Calculated properties

[optB88-vdW//rev-vdW-DF2] dissociation of adsorbed CH3C(CH2)C(CH2)(CH3)O into adsorbed CH3C(CH2)(O)C(CH2)CH2 and H on Ru(10-11) (remark: not checked against measurements): reaction energy (each species adsorbed separately) = -0.37 eV
[PBEsol on HSE06 geometries] IGZO in No. 10, nearest-neighbor Vac_In–W_In pair, Ga and Zn ordered in rows, charge +1, spin 1/2, on the In site with 6 O at a mean 2.19 Å and the In site with 6 O at a mean 2.19 Å, about C1 symmetry, nucleus: In with 6 O at 2.09 to 2.28 Å, 2.23 Å from the atom with the most spin: quadrupole coupling eQVzz/h of ¹¹⁵In = 138 MHz, net spin on the atom (in its Voronoi cell) = -0.005 electrons
[HSE] alpha-quartz SiO2 in P3221, Al on Si's site next to interstitial Cu, charge +1, spin 1/2, about C1 symmetry, nucleus: Al with 4 O at 1.67 to 1.81 Å, part of the defect, 2.73 Å from the atom with the most spin (remark: the isotropic part lacks core polarization): principal ²⁷Al hyperfine value (smallest in size) = -2.92 MHz, principal ²⁷Al hyperfine value (middle in size) = -4.95 MHz, principal ²⁷Al hyperfine value (largest in size) = -5.64 MHz
[ωB97M-V//r2SCAN+rVV10] WF6 on aminated m-HfO2(001) with 3.8 nm⁻² of bridging NH2 and 3.8 nm⁻² of bridging OH, non-dissociative adsorption, θ = 0.95 nm⁻² (remark: not checked against measurements; the surface is metastable, as it has a lower form; at best metastable, as a reacted form is lower in r2SCAN+rVV10): adsorption energy (negative if bound) = -1.42 eV
[ωB97M-V//r2SCAN+rVV10 with a CCSD(T) cluster correction] Si(001)-(2×1):Cl with rebonded SB steps, reaction PH3(g) + Cl* → PH2* + HCl(g) (exchange with a surface group; the two bonds swap partners) at a surface Si atom that is rebonded to a step, 4.73 nm² supercell (remark: not checked against measurements; a higher saddle may lie on the way; the saddle covers only a later part of the step): activation barrier (from the adsorbed state) = 1.20 eV, transition-state energy (relative to the separated reactants) = 0.84 eV, reverse barrier (from the adsorbed products) = 0.30 eV